Simulation summary

Task: estimate the PET-OMat-S (machine-learned potential) result for W2Co3Cu intermetallic (space group R-3m).
Answer: stiffness matrix element C44 108.5 GPa, Poisson's ratio (Hill) 0.287, longitudinal wave velocity of the polycrystalline aggregate 5.354 km s⁻¹, polycrystalline shear wave velocity 2.929 km s⁻¹ and Debye temperature derived from elastic moduli 421.4 K

Q: What does r2SCAN give for Cu3Au-type TiIr3 (2 GPa)?
A: The stiffness matrix element C44 is 254.7 GPa, the Poisson's ratio (Hill) is 0.259, the longitudinal wave velocity of the polycrystalline aggregate is 5.642 km s⁻¹, the polycrystalline shear wave velocity is 3.220 km s⁻¹ and the Debye temperature derived from elastic moduli is 440.0 K.

Q: What does MACE-MPA-0 (machine-learned potential) give for Ni2PdIn2 (space group P3m1) (on the lattice of Ni2CuIn2)?
A: The stiffness matrix element C44 is 33.44 GPa, the Poisson's ratio (Hill) is 0.367, the longitudinal wave velocity of the polycrystalline aggregate is 4.354 km s⁻¹, the polycrystalline shear wave velocity is 1.994 km s⁻¹ and the Debye temperature derived from elastic moduli is 262.9 K.

Q: What does PET-OMat-S (machine-learned potential) give for InIrLi2 intermetallic (space group I4/mmm)?
A: The stiffness matrix element C44 is 29.16 GPa and the Poisson's ratio (Hill) is 0.366.

Q: What does PBEsol give for LuRu (space group Pm-3m) (on the lattice of ScRu)?
A: The stiffness matrix element C44 is 81.03 GPa, the Poisson's ratio (Hill) is 0.330, the longitudinal wave velocity of the polycrystalline aggregate is 4.837 km s⁻¹, the polycrystalline shear wave velocity is 2.439 km s⁻¹ and the Debye temperature derived from elastic moduli is 323.7 K.

Task: estimate the PET-OMAD-S (machine-learned potential) result for Al (space group R-3m).
Answer: stiffness matrix element C44 23.99 GPa, Poisson's ratio (Hill) 0.320, longitudinal wave velocity of the polycrystalline aggregate 6.637 km s⁻¹, polycrystalline shear wave velocity 3.418 km s⁻¹ and Debye temperature derived from elastic moduli 449.8 K
In experiments on Al (Fm-3m), the Poisson's ratio is 0.34 (bulk) and the transverse speed of sound is 3.1 km/s (273 K). In experiments on Al (phase not stated), the longitudinal speed of sound is 6.42 km/s (298 K, orientation average) and the Debye temperature is 398 K (32.4 K, calorimetric, from T^3 law at one temperature).

Q: What does MACE-MPA-0 (machine-learned potential) give for Mo4Fe intermetallic (space group I4/m)?
A: The stiffness matrix element C44 is 82.96 GPa, the Poisson's ratio (Hill) is 0.336, the longitudinal wave velocity of the polycrystalline aggregate is 6.025 km s⁻¹, the polycrystalline shear wave velocity is 2.996 km s⁻¹ and the Debye temperature derived from elastic moduli is 405.5 K.

Task: estimate the PET-OMAD-S (machine-learned potential) result for LuYMg6 (space group P4/mmm).
Answer: stiffness matrix element C44 38.91 GPa, Poisson's ratio (Hill) 0.318, longitudinal wave velocity of the polycrystalline aggregate 4.262 km s⁻¹, polycrystalline shear wave velocity 2.203 km s⁻¹ and Debye temperature derived from elastic moduli 253.5 K

Task: estimate the SevenNet-0 (machine-learned potential) result for Y2Pd6In intermetallic (space group P-3m1).
Answer: stiffness matrix element C44 2.40 GPa and Poisson's ratio (Hill) 0.457

Q: What does PET-OMat-S (machine-learned potential) give for CdZn3Se4 (space group I-42m)?
A: The stiffness matrix element C44 is 32.83 GPa, the Poisson's ratio (Hill) is 0.300, the longitudinal wave velocity of the polycrystalline aggregate is 4.050 km s⁻¹, the polycrystalline shear wave velocity is 2.166 km s⁻¹ and the Debye temperature derived from elastic moduli is 246.1 K.

Task: estimate the MACE-MPA-0 (machine-learned potential) result for Hg2Zn3S2Te3 (space group R3m).
Answer: stiffness matrix element C44 14.51 GPa, Poisson's ratio (Hill) 0.333, longitudinal wave velocity of the polycrystalline aggregate 3.272 km s⁻¹, polycrystalline shear wave velocity 1.638 km s⁻¹ and Debye temperature derived from elastic moduli 178.8 K

Q: What does PBEsol give for RbMgCrF6 (rubidium magnesium chromium fluoride) (space group P312)?
A: The stiffness matrix element C44 is 15.20 GPa, the highest spin magnetic moment among all atomic sites is 2.800 μ_B, the Poisson's ratio (Hill) is 0.308, the longitudinal wave velocity of the polycrystalline aggregate is 4.424 km s⁻¹, the polycrystalline shear wave velocity is 2.329 km s⁻¹ and the Debye temperature derived from elastic moduli is 308.5 K.

Q: What does SevenNet-l3i5 (machine-learned potential) give for Co6IrPt intermetallic (space group P4/mmm)?
A: The stiffness matrix element C44 is 161.6 GPa, the Poisson's ratio (Hill) is 0.297, the longitudinal wave velocity of the polycrystalline aggregate is 5.189 km s⁻¹, the polycrystalline shear wave velocity is 2.786 km s⁻¹ and the Debye temperature derived from elastic moduli is 407.6 K.

Task: estimate the PET-MAD-S 1.6 (machine-learned potential) result for Mg3Hg2S5 (magnesium mercury sulfide) (space group I-4m2).
Answer: stiffness matrix element C44 26.91 GPa, Poisson's ratio (Hill) 0.358, longitudinal wave velocity of the polycrystalline aggregate 4.280 km s⁻¹, polycrystalline shear wave velocity 2.010 km s⁻¹ and Debye temperature derived from elastic moduli 233.4 K

Q: What does SevenNet-0 (machine-learned potential) give for CdHg3Zn4S8 (space group P3m1)?
A: The stiffness matrix element C44 is 15.38 GPa, the Poisson's ratio (Hill) is 0.352, the longitudinal wave velocity of the polycrystalline aggregate is 3.865 km s⁻¹, the polycrystalline shear wave velocity is 1.847 km s⁻¹ and the Debye temperature derived from elastic moduli is 216.3 K.

Q: What does r2SCAN give for Ag2FeCuP2O8 (space group P-4)?
A: The stiffness matrix element C44 is 20.59 GPa, the highest spin magnetic moment among all atomic sites is 3.630 μ_B and the Poisson's ratio (Hill) is 0.353.

Task: estimate the SevenNet-0 (machine-learned potential) result for Ni2AgIn4 intermetallic (space group R-3m).
Answer: stiffness matrix element C44 23.19 GPa, Poisson's ratio (Hill) 0.384, longitudinal wave velocity of the polycrystalline aggregate 3.498 km s⁻¹, polycrystalline shear wave velocity 1.516 km s⁻¹ and Debye temperature derived from elastic moduli 187.4 K

Task: estimate the SevenNet-0+D3(BJ) (machine-learned potential) result for CaY2ZrO6 (calcium yttrium zirconium oxide) (space group R3).
Answer: stiffness matrix element C44 57.31 GPa, Poisson's ratio (Hill) 0.314, longitudinal wave velocity of the polycrystalline aggregate 6.526 km s⁻¹, polycrystalline shear wave velocity 3.401 km s⁻¹ and Debye temperature derived from elastic moduli 468.2 K

Task: estimate the PET-OMat-S (machine-learned potential) result for Ba2Cu6In intermetallic (space group P-3m1).
Answer: stiffness matrix element C44 27.44 GPa and Poisson's ratio (Hill) 0.398

Task: estimate the SevenNet-l3i5 (machine-learned potential) result for Sr2RuZrO6 (strontium ruthenium zirconium oxide) (space group P4/mmm).
Answer: stiffness matrix element C44 61.08 GPa, Poisson's ratio (Hill) 0.288, longitudinal wave velocity of the polycrystalline aggregate 6.900 km s⁻¹, polycrystalline shear wave velocity 3.767 km s⁻¹ and Debye temperature derived from elastic moduli 522.6 K

Q: What does PET-OMat-S (machine-learned potential) give for Y2CoIn8 intermetallic (space group P4/mmm)?
A: The stiffness matrix element C44 is 27.73 GPa, the Poisson's ratio (Hill) is 0.291, the longitudinal wave velocity of the polycrystalline aggregate is 3.594 km s⁻¹, the polycrystalline shear wave velocity is 1.950 km s⁻¹ and the Debye temperature derived from elastic moduli is 225.9 K.

Q: What does MACE-MPA-0 (machine-learned potential) give for TaNbFe4 intermetallic (space group P-3m1)?
A: The stiffness matrix element C44 is 40.77 GPa, the Poisson's ratio (Hill) is 0.363, the longitudinal wave velocity of the polycrystalline aggregate is 4.742 km s⁻¹, the polycrystalline shear wave velocity is 2.199 km s⁻¹ and the Debye temperature derived from elastic moduli is 311.4 K.

Task: estimate the MACE-MPA-0+D3(BJ) (machine-learned potential) result for Mg2LiAlSe4 (space group I-42m).
Answer: stiffness matrix element C44 27.60 GPa, Poisson's ratio (Hill) 0.325, longitudinal wave velocity of the polycrystalline aggregate 4.576 km s⁻¹, polycrystalline shear wave velocity 2.333 km s⁻¹ and Debye temperature derived from elastic moduli 268.7 K

Task: estimate the PET-MAD-S 1.6 (machine-learned potential) result for Ti2SiN (space group R-3m).
Answer: stiffness matrix element C44 116.0 GPa, Poisson's ratio (Hill) 0.244, longitudinal wave velocity of the polycrystalline aggregate 7.981 km s⁻¹, polycrystalline shear wave velocity 4.645 km s⁻¹ and Debye temperature derived from elastic moduli 661.1 K

Q: What does SevenNet-0 (machine-learned potential) give for AuNi2Sn3 intermetallic (space group P63/mmc)?
A: The stiffness matrix element C44 is 31.77 GPa, the Poisson's ratio (Hill) is 0.389, the longitudinal wave velocity of the polycrystalline aggregate is 3.618 km s⁻¹, the polycrystalline shear wave velocity is 1.544 km s⁻¹ and the Debye temperature derived from elastic moduli is 193.7 K.

Task: estimate the PET-OMat-S (machine-learned potential) result for Mn12Ge5 (manganese germanide) (space group R32).
Answer: stiffness matrix element C44 49.25 GPa, Poisson's ratio (Hill) 0.252, longitudinal wave velocity of the polycrystalline aggregate 4.473 km s⁻¹, polycrystalline shear wave velocity 2.576 km s⁻¹ and Debye temperature derived from elastic moduli 366.2 K

Q: What does PET-MAD-S 1.6 (machine-learned potential) give for GaAl2B2As5 (space group R3m)?
A: The stiffness matrix element C44 is 51.25 GPa, the Poisson's ratio (Hill) is 0.226, the Vickers hardness H_V from an empirical formula is 8.653 GPa, the longitudinal wave velocity of the polycrystalline aggregate is 5.983 km s⁻¹, the polycrystalline shear wave velocity is 3.559 km s⁻¹ and the Debye temperature derived from elastic moduli is 439.0 K.

Q: What does SevenNet-l3i5 (machine-learned potential) give for ZrNbSi (zirconium niobium silicide) (space group P-62m)?
A: The stiffness matrix element C44 is 49.25 GPa, the Poisson's ratio (Hill) is 0.367, the longitudinal wave velocity of the polycrystalline aggregate is 5.635 km s⁻¹, the polycrystalline shear wave velocity is 2.583 km s⁻¹ and the Debye temperature derived from elastic moduli is 329.6 K.

Task: estimate the PET-OMat-S (machine-learned potential) result for Co3Ni4 (space group I4/mmm).
Answer: stiffness matrix element C44 136.2 GPa, Poisson's ratio (Hill) 0.278, longitudinal wave velocity of the polycrystalline aggregate 5.913 km s⁻¹, polycrystalline shear wave velocity 3.281 km s⁻¹ and Debye temperature derived from elastic moduli 492.4 K

Q: What does r2SCAN give for LiHfPd2 intermetallic (space group Fm-3m) (constrained to the MgHfPd2 lattice)?
A: The stiffness matrix element C44 is 28.18 GPa, the Poisson's ratio (Hill) is 0.409, the longitudinal wave velocity of the polycrystalline aggregate is 3.511 km s⁻¹, the polycrystalline shear wave velocity is 1.380 km s⁻¹ and the Debye temperature derived from elastic moduli is 181.1 K.

Task: estimate the PET-OMat-S (machine-learned potential) result for CaMn3SiGe3O12 (space group R-3) (remark: not the ground state).
Answer: stiffness matrix element C44 102.1 GPa, Poisson's ratio (Hill) 0.257, longitudinal wave velocity of the polycrystalline aggregate 7.924 km s⁻¹, polycrystalline shear wave velocity 4.530 km s⁻¹ and Debye temperature derived from elastic moduli 695.0 K

Q: What does PET-OMat-S (machine-learned potential) give for TaNbW4Mo2 (space group P-4m2)?
A: The stiffness matrix element C44 is 94.23 GPa, the Poisson's ratio (Hill) is 0.321, the longitudinal wave velocity of the polycrystalline aggregate is 5.134 km s⁻¹, the polycrystalline shear wave velocity is 2.637 km s⁻¹ and the Debye temperature derived from elastic moduli is 345.5 K.